{"formula": "Co4W2SiGe3", "sg": "Amm2", "xc": "r2SCAN+rVV10", "remark": "doubtful: the cell and its end members may not have kept one structure", "enthalpy of mixing ΔH_mix from the I4/mmm end members Co2WSi2 and Co2WGe2 [meV per atom]": -2.356}